DFT results

* third transition state in the aqueous cleavage of the In-O bond of In(OH)2(H2O)-OZn(OH)(H2O)2 (a cluster model of an oxide of In, Ga, Zn or Sn, such as IGZO or ITO) by H2O2 (keeping its O-O bond), 3 further explicit waters, etchant at 1 mol/L, a path on which the metal first binds the new group; at this point: In-O breaks: B3LYP-D4/C-PCM In–O(leaving group) distance 3.074 Å, abs(ν_imag) 93 cm-1
* protonolysis reaction Rh(CH2CHCH2)(CO)2(g) + CH3SH(g) → Rh(CH3S)(CO)2(g) + CH3CHCH2(g): ωB97M-V//ωB97X-D3(BJ) (remark: this method missed its lab check on transition metals' reaction enthalpies) ΔH_rxn at 298 K 33.7 kJ mol⁻¹, molar Gibbs energy change on reaction at 100 °C and a pressure of 1 bar 30.3 kJ mol⁻¹, molar Gibbs energy change on reaction at 200 °C and a pressure of 1 bar 29.5 kJ mol⁻¹, molar Gibbs energy change on reaction at 300 °C and a pressure of 1 bar 28.8 kJ mol⁻¹, molar Gibbs energy change on reaction at 400 °C and a pressure of 1 bar 28.2 kJ mol⁻¹
* inverse spinel zinc orthostannate (P4122), interstitial Au: r2SCAN meta-GGA (remark: the spin is unsure; a lower state may be missing; the guest may have taken a host atom's site) unpaired electron number in the q = +5 state 0.0, unpaired electron number in the q = +4 state 1, μ_Au in the PAW sphere at defect charge state q = +4 0.35 μ_B
* reaction Hf(CH3)2(Cp)* → Hf(CH3)2* + (Cp)* on Si-terminated HfSi(210) (axes b < c < a): harmonic transition-state theory on RPBE//rev-vdW-DF2 (remark: DFT didn't follow the whole path) log₁₀ of the forward rate constant k_f (s⁻¹) at 200 °C -0.1, log₁₀ of the forward rate constant k_f (s⁻¹) at 300 °C 2.4, log₁₀ of the forward rate constant k_f (s⁻¹) at 400 °C 4.1, log10 of the reverse rate constant in s⁻¹ at 300 °C, per site at unit coverages 8.1
* aqueous conversion of [Fe(C2H3O2)(OH)(H2O)4] (octahedral, quintet, ligand bound by 1 carboxyl O) to [Fe(C2H3O2)(OH)(H2O)3] (trigonal bipyramidal, quintet, ligand bound by 1 carboxyl O), balanced by liquid water; ligand, in any protonation state: acetate: r2SCAN-D4/SMD//B3LYP-D4 with no outer waters (remark: not checked against measurements) standard free energy change ΔG° at 25 °C -3.8 kJ mol⁻¹
* CuAl2 (copper dialuminide) (I4/mcm), Ar randomly substituted for Al, 6.2 defects per 100 lattice sites, i.e. 9% of the Al sublattice, static lattice, directionally averaged: LDA + Kubo-Greenwood on PBEsol geometries (remark: the lattice partly rebuilt itself on relaxing; a cell changed shape, which a film might not allow; not fully relaxed) residual electrical resistivity 59.8 μΩ-cm, residual resistivity per unit defect concentration 9.7 μΩ cm per % of sites
* B at the Σ3 (110) twist grain boundary in bcc W, one solute atom per 0.85 nm²: r2SCAN meta-GGA (remark: only its sign was checked against measurements) effect of solute on work of separation, per solute atom, Rice-Wang (positive = cohesion-enhancing, negative = embrittling), ground-state solute site on either fracture surface -0.90 eV, Δ(2γ_int), solute at its most stable site on either fracture surface -0.17 J/m2
* amorphous In-Ga-O with In:Ga = 2:1, Ga atom (bonded to 5 O; 3.88 Å from the defect) at an O vacancy holding one H (charge -1; as H on metal; the missing O was bonded to 1 In and 2 Ga; nearest metals In at 1.5 Å, Ga at 2.1 Å, Ga at 2.1 Å, In at 3.2 Å and Ga at 3.4 Å): r2SCAN meta-GGA (remark: such values missed their lab check; a learned potential made the glass; the structure isn't a minimum in HSE06; it may ionize in a larger cell; metals trap two of the electrons, and in HSE06 such forms are almost never as stable as charge +1) C_Q (e²qQ/h) of ⁷¹Ga 14.7 MHz, quadrupole asymmetry parameter η 0.73
* a-InGaZnO4 (low density, 5.24 g/cc), O atom (neighbours In at 1.97 Å (which has 4 O), Zn at 2.01 Å (4 O), In at 2.07 Å (5 O)), pristine, quenched model 7, 1 eV broadening, energies calibrated against the measured ZnO peak: r2SCAN with a full core hole (remark: such values missed their lab check; a learned potential made the glass) rising-edge energy at 0.25 Mb in the O K-edge absorption spectrum 530.78 eV, O K-edge XAS centroid (528–548 eV) 538.64 eV, location of the 1st of 3 maxima in the O K-edge absorption cross-section 532.4 eV, O K-edge XAS peak position (peak 2 of 3) 538.1 eV, energy position of peak 3 of 3 in the O K-edge absorption spectrum 547.1 eV
* a-HfAl2O5, one Ar atom: r2SCAN+rVV10 (remark: not checked against measurements; a learned potential made the glass; in some cells counted from a lower form of the glass) solution energy at the most stable site (relative to the free gas, negative if bound, median of 5 cells) 1.44 eV, dissolution energy at the most favorable site including zero-point energy (referenced to the free gas, negative for binding, median across 5 cells) 1.48 eV
* zircon (ZrSiO4), vacant Si site, total magnetic moment 0 μB for q = -2 and 1 μB for q = -3, metastable configuration at q = -3: DD-r2SCAN + one-dimensional multiphonon theory with HSE06 coupling (remark: one charge is never the lowest (negative U); the repulsion is overstated; such values missed their lab check badly, and real capture can be far faster) direct nonradiative multiphonon electron capture cross section at T = 300 K, initial charge state -2 2.6e-22 cm²
* N_O in amorphous In-Zn oxide (In:Zn = 1:2), O site, original bond lengths Zn–O 1.94 Å, In–O 2.17 Å, In–O 2.17 Å, Zn–O 2.32 Å: r2SCAN meta-GGA (remark: a learned potential made the glass; not checked against measurements, and a related check on crystals missed; one site in one model; includes a lasting rearrangement of the glass) (+1/-1) level relative to the valence band maximum 0.54 eV